compound; case; functional; remark; result
In0.5625Ga0.4375As0.9375Sb0.0625/AlAs0.5Sb0.5 interface, (001) orientation, at the in-plane lattice constant of InP; -; HSE06 + spin-orbit coupling; -; "conduction band discontinuity ΔEc (positive if higher in AlAs0.5Sb0.5) 0.920 eV; valence band discontinuity ΔEv (positive if higher in In0.5625Ga0.4375As0.9375Sb0.0625) 0.130 eV; computed band gap of In0.5625Ga0.4375As0.9375Sb0.0625 0.516 eV; computed band gap of AlAs0.5Sb0.5 1.566 eV"
YLuO3/PbSnO3 on LaLuO3(001); -; a dielectric-dependent hybrid + spin-orbit coupling; this method failed a lab check: barrier for electrons; conduction band discontinuity ΔEc (positive if higher in PbSnO3) -3.057 eV
film of tetragonal HfO2(001) on InNbO4(010); -; r2SCAN+rVV10; -; "W_sep 2.03 J/m2; shortest nearest-neighbour distance across the interface 2.24 Å; interface dipole potential step ΔV 1.10 eV"
Sb3Ag on amorphous ZrO2; -; r2SCAN with HSE06 band edges; "a learned potential made the glass; doubtful"; φBp 3.219 eV
La2Zr2O7(110) with a cubic GeTe(110) overlayer; -; r2SCAN+rVV10 with HSE06 band edges; -; "valence band discontinuity ΔEv (positive if higher in GeTe) 3.33 eV; conduction band discontinuity ΔEc (positive if higher in GeTe) -1.94 eV"
film of La2Hf2O7(110) on Al(110); -; r2SCAN+rVV10; this method missed its lab check; film's out-of-plane static permittivity 25.0
Sn on ZnTe(110); -; r2SCAN with HSE06 band edges; "this method failed a lab check: a barrier's change between two contacts on one III–V crystal; this method failed a lab check: a barrier's change between two nitrides or other such compounds on Si or Ge"; "φBn 1.13 eV; φBp 0.83 eV"
film of Fe(110) on FeCo(110); -; r2SCAN+rVV10; -; "W_sep 6.00 J/m2; shortest nearest-neighbour distance across the interface 2.45 Å; work function difference (Fe minus FeCo) 0.05 eV"
AgAlS2(101) with a hexagonal MoS2(0001) overlayer; -; r2SCAN+rVV10 with HSE06 band edges; -; "valence band discontinuity ΔEv (positive if higher in MoS2) 0.47 eV; conduction band discontinuity ΔEc (positive if higher in MoS2) -1.27 eV"
film of Mo(110) on InVO4(001); -; r2SCAN+rVV10; this method failed a lab check: work of separation; W_sep 2.21 J/m2
Pm-3m NiAl(110) on Pnnm RuSb2(010); -; r2SCAN+rVV10; this method failed a lab check: work of separation; W_sep 1.67 J/m2
1L-MoSi2N4 on a VN(100) electrode; -; r2SCAN+rVV10; -; "ideal work of separation (unrelaxed) 0.440 J/m2; monolayer–substrate separation 3.18 Å; contact work function 3.792 eV; vacuum level shift on adding the 2D layer -0.173 eV"
film of Zn(0001) on Pt2Si(101); -; r2SCAN+rVV10; this method failed its lab check; "W_sep 2.16 J/m2; interfacial work of adhesion (bounded above by 2γ of the metal) 1.15 J/m2; contact angle θ 0 °"
film of Mo(110) on TaGe2(10-10); -; r2SCAN+rVV10; -; "W_sep 4.05 J/m2; shortest nearest-neighbour distance across the interface 2.55 Å; work function difference (Mo minus TaGe2) 0.55 eV"
film of CrB(010) on TbZn(110); -; r2SCAN+rVV10; -; "W_sep 3.96 J/m2; shortest nearest-neighbour distance across the interface 2.29 Å; work function difference (CrB minus TbZn) 0.63 eV"
amorphous SiO2/largely crystalline HfO2 with an oxide layer of 75% B and 25% Lu; -; DFT-r2SCAN; a learned potential made the glass; "gate threshold voltage shift -0.133 V; added thickness 2.232 Å; formation energy E_f per cation (crystalline oxide reference) 0.107 eV"
film of Hf3AlN(001) on InGaAs2(112) [zincblende (110)]; -; r2SCAN+rVV10; this method failed a lab check: work of separation; W_sep 2.07 J/m2
bilayer CrAsS4; -; r2SCAN+rVV10; this method failed a lab check: work of separation; work of separation W_sep 0.265 J/m2
ZrRh3(110) on cubic LaAlO3(110); -; r2SCAN+rVV10 with HSE06 band edges; this method failed a lab check: a barrier's change between two metals on one substrate; "φBn 1.20 eV; φBp 3.66 eV"
1L-PtSe2 on a Sc(0001) electrode; -; r2SCAN+rVV10 with HSE06 band edges; "the sheet didn't stay whole; this method failed a lab check: a barrier's change between two contacts, against spectra"; "φBn 1.457 eV; φBp 0.284 eV"
film of MnPt(001) on Mg3NF3(100); -; r2SCAN+rVV10; -; "shortest nearest-neighbour distance across the interface 2.22 Å; interface dipole potential step ΔV 1.75 eV"
film of PtTe(0001) on AlNbO4(001); -; r2SCAN+rVV10; -; "shortest nearest-neighbour distance across the interface 3.20 Å; interface dipole potential step ΔV -0.24 eV"
I-42d MgSiAs2(110) on I-42d AgAlSe2(110); -; r2SCAN+rVV10; -; "W_sep 1.37 J/m2; smallest atom-to-atom distance between the two slabs 2.36 Å; interfacial dipole shift -0.18 eV"
Ti5Si3 on a diamond(110) substrate; -; r2SCAN with HSE06 band edges; this method failed its lab check; "φBn 4.49 eV; φBp 0.81 eV"
Si→Te substitution at the NiSi2/Si(111) interface (type B); 1.95 × 10¹⁴ atoms per square centimeter; DFT-HSE06; "an idealized interface; the same calculation in r2SCAN failed its lab check"; "impurity energy at the interface relative to the Si interior -1.46 eV; dopant energy at the interface relative to that in bulk NiSi2 -1.97 eV; relative solute energy in bulk NiSi2 (solute in bulk Si taken as zero) 0.51 eV; change in the conduction-band Schottky barrier with dopant segregation (doped − undoped) -0.58 eV"
interfacial P_Ge or P_Si defect in the Si0.5Ge0.5/Si(001) heterostructure; 1.69 × 10¹⁴ atoms per square centimeter; DFT-HSE06; the alloy is an ordered stand-in; "relative energy E_rel on an interior Si lattice site (main interface site taken as zero) 0.00 eV; energy for Si-site substitution in the third atomic layer of Si with respect to the main interfacial site 0.00 eV; site energy when replacing a host atom in the second silicon atomic layer, with the main interface site taken as zero 0.02 eV; E_rel (Ge site, Si0.5Ge0.5 interior, main interface site = 0) 0.11 eV"
film of Cu(111) on BeO(10−10); -; r2SCAN+rVV10 with HSE06 band edges; -; φBn 5.17 eV
ReRu on amorphous HfSiO4; -; DFT-r2SCAN; "a learned potential made the glass; this method failed a lab check: effective work function on HfO₂"; effective workfunction Φ_eff 4.425 eV
film of HfSi2(010) on orthorhombic BaTiO3(100); -; r2SCAN+rVV10; this method failed a lab check: work of separation; W_sep 2.28 J/m2
film of AuI(001) on BaSe3(100); -; r2SCAN+rVV10; -; "W_sep 0.23 J/m2; shortest nearest-neighbour distance across the interface 3.46 Å; interface dipole potential step ΔV -0.35 eV"
amorphous SiO2/predominantly crystalline HfO2 with an oxide layer of 50% calcium and 50% cerium at 10.9×10¹⁴ cations/cm²; -; r2SCAN with HSE06's opening; "a learned potential made the glass; this method failed its lab check"; computed slab band gap 2.714 eV
film of Cu(001) on rutile-structured GeO2(100); -; r2SCAN+rVV10; -; equilibrium interfacial distance d0 1.76 Å